Compound; Space group; Case; Method; Remark; Heat of formation [eV/atom]
CrGe₂F₆; P-1; -; rev-vdW-DF2; -; -2.18
ZnInAlSeTe₃; P1; -; PBEsol; -; -0.43
Nb2V2C3; C2/m; -; SCAN+rVV10; doubtful: it includes the strain energy of another functional's geometry; -0.67
CuMn₂NbO₆; R3; -; optPBE-vdW; -; -1.98
beryllium peroxide; Pa-3; -; r2SCAN+D4; -; -1.62
Cu₂CdSiTe₄; Aem2; -; PBEsol; -; -0.06
Li₂Ga₂Se₃Te; C2; -; SevenNet-0 (machine-learned potential); -; -0.84
GaAlNSb; P2/m; -; AM05; doubtful: it includes the strain energy of another functional's geometry; -0.07
Cd₂La₃YO₈; Amm2; -; WC; doubtful: it includes the strain energy of another functional's geometry; -2.63
WTiSi2C4; P3m1; P3m1 order with 30% unlike pairs; WC; doubtful: it includes the strain energy of another functional's geometry; 0.08
Nb₂Rh₂GaBi; I-42d; -; r2SCAN+rVV10; -; -0.42
Fe₃IrN; Pm-3m; -; RPA@PBEsol; doubtful: it includes the strain energy of another functional's geometry; -0.01
CuGaSb; I4mm; -; LDA; doubtful: it includes the strain energy of another functional's geometry; 0.23
Mn₂FeIr₂CoGa₂; P-4m2; -; MACE-MPA-0 (machine-learned potential); -; -0.27
Ag₃AlB₈; P6/mmm; -; SG4; -; 0.32
Cd₃Mg₃SSe₅; P3m1; -; PBEsol; -; -0.91